Simulation summary

Compound & Space group & Method & Result & measured \\
\hline
Y3Ge5 & Fdd2 & DFT-r2SCAN & mass density 6.08 g/cm³; ΔE vs. competing phases 0 meV per atom; atomisation energy per atom 4.74 eV/atom; N(E$_F$) 0.35 per eV per atom & - \\
Pa$_5$Zn & C2/m & DFT-r2SCAN & mass density 14.69 g/cm³; ΔE vs. competing phases 18 meV per atom; atomisation energy per atom 5.57 eV/atom; N(E$_F$) 1.30 per eV per atom & - \\
Ca$_7$Sb$_3$N$_2$ & I4/mmm & DFT-PBEsol & mass density 3.88 g/cm³; ΔE vs. competing phases 31 meV per atom; N(E$_F$) 0.28 per eV per atom & - \\
Sc2In3 & P4/m & DFT-PBEsol & mass density 6.59 g/cm³; ΔE vs. competing phases 13 meV per atom; N(E$_F$) 0.76 per eV per atom & - \\
calcium ethanedioate & Pmna & DFT-r2SCAN & mass density 1.95 g/cm³; ΔE vs. competing phases 70 meV per atom; atomisation energy per atom 6.06 eV/atom & - \\
hcp cobalt metal & - & DFT-r2SCAN & mass density 9.21 g/cm³; ΔE vs. competing phases 34 meV per atom; atomisation energy per atom 4.70 eV/atom; N(E$_F$) 0.79 per eV per atom & density = 8.9 g/cm³ (α, hcp, 293 K), cohesive energy = 4.39 eV per atom (0 K) \\
FeC$_3$O$_3$S & P$\bar{1}$ & DFT-r2SCAN & mass density 2.03 g/cm³; ΔE vs. competing phases 268 meV per atom; atomisation energy per atom 5.54 eV/atom & - \\
Bi$_{12}$RuO$_{20}$ & I23 & DFT-r2SCAN & mass density 9.08 g/cm³; ΔE vs. competing phases 41 meV per atom; atomisation energy per atom 3.98 eV/atom & - \\
BaCu & P6$_3$/mmc & r²SCAN+rVV10 & mass density 4.79 g/cm³; ΔE vs. competing phases -14 meV per atom; atomisation energy per atom 3.20 eV/atom; N(E$_F$) 0.51 per eV per atom & - \\
CuZn$_2$GaTe$_4$ & I$\bar{4}$2m & DFT-r2SCAN & mass density 5.76 g/cm³; ΔE vs. competing phases 5 meV per atom; atomisation energy per atom 2.80 eV/atom & - \\
BaPd$_2$In$_3$ & P6/mmm & DFT-r2SCAN & mass density 8.02 g/cm³; ΔE vs. competing phases 47 meV per atom; atomisation energy per atom 3.51 eV/atom; N(E$_F$) 0.58 per eV per atom & - \\
CdZn$_2$Se$_3$ & Imm2 & r²SCAN+rVV10 & mass density 5.48 g/cm³; ΔE vs. competing phases 7 meV per atom; atomisation energy per atom 2.92 eV/atom & - \\
titanium monoarsenide & Fm$\bar{3}$m & DFT-r2SCAN & mass density 5.87 g/cm³; ΔE vs. competing phases 99 meV per atom; atomisation energy per atom 4.74 eV/atom; N(E$_F$) 0.62 per eV per atom & - \\
ScAgAl$_2$ & P4/mmm & DFT-r2SCAN & mass density 4.87 g/cm³; ΔE vs. competing phases 57 meV per atom; atomisation energy per atom 3.87 eV/atom; N(E$_F$) 0.42 per eV per atom & - \\
Magnéli phase trivanadium pentoxide & P2/c & r²SCAN+U & mass density 4.69 g/cm³; ΔE vs. competing phases -10 meV per atom & density = 4.73 g/cm³ \\
Zr6ON2 & P-31m & DFT-r2SCAN & mass density 6.83 g/cm³; ΔE vs. competing phases 24 meV per atom; atomisation energy per atom 6.73 eV/atom; N(E$_F$) 0.72 per eV per atom & - \\
4H-zinc monoselenide & - & DFT-r2SCAN & mass density 5.27 g/cm³; ΔE vs. competing phases -525 meV per atom; atomisation energy per atom 2.84 eV/atom & ZnSe (F-43m): cohesive energy = 2.58 eV per atom (printed per chemical bond, four bonds per atom pair); ZnSe (cubic, F-43m): density = 5.262 g/cm³ (single crystal, 298 K) \\
Ho$_2$Ir$_2$Si & Immm & DFT-r2SCAN & mass density 12.76 g/cm³; ΔE vs. competing phases 55 meV per atom; N(E$_F$) 0.66 per eV per atom & - \\
K$_2$Ca$_2$Si$_2$O$_7$ & C2/m & DFT-r2SCAN & mass density 2.86 g/cm³; ΔE vs. competing phases -7 meV per atom; atomisation energy per atom 5.67 eV/atom & - \\
PtAu$_7$ & Fm$\bar{3}$m & DFT-r2SCAN & mass density 19.00 g/cm³; ΔE vs. competing phases 4 meV per atom; atomisation energy per atom 3.70 eV/atom; N(E$_F$) 0.26 per eV per atom & - \\
AlS & P63/mmc & rev-vdW-DF2 & mass density 2.24 g/cm³; ΔE vs. competing phases 21 meV per atom & - \\
Y10Ga3Bi3 & P-62m & DFT-r2SCAN & mass density 6.43 g/cm³; ΔE vs. competing phases 18 meV per atom; atomisation energy per atom 4.29 eV/atom; N(E$_F$) 0.46 per eV per atom & - \\
Cu2InAlTe4 & I-4 & DFT-r2SCAN & mass density 5.61 g/cm³; ΔE vs. competing phases 3 meV per atom; atomisation energy per atom 3.25 eV/atom & - \\
Fe8Co2Ga & C2/m & DFT-r2SCAN & mass density 8.20 g/cm³; ΔE vs. competing phases 26 meV per atom; atomisation energy per atom 4.62 eV/atom; N(E$_F$) 0.46 per eV per atom & - \\